Computed values

DFT (PBE) run on Nb6PtPd intermetallic (P4/mmm, #123) finished: density = 10.30 g/cm³, mean distance to the nearest neighbour = 2.826 Å, lattice constant a = 4.495 Å, lattice constant c = 6.852 Å, mean distance from the Nb site to its 14 nearest neighbours = 3.012 Å